First-principles data

compound & space group & theory & m$_{orb}$(Cr) for M ∥ c [μ_B] \\
\hline
V$_2$CrRh & P4/mmm & r²SCAN with spin–orbit coupling & -0.003 \\